DFT results

We ran DFT (PBEsol) on tetragonal RuAl2 in I4/mmm, No. 139 (uniaxial [100] strain of -1.5%, laterally clamped) and found that its elastic strain energy is 3.180 meV/atom and its uniaxial tensile stress (negative in compression) is -4.948 GPa.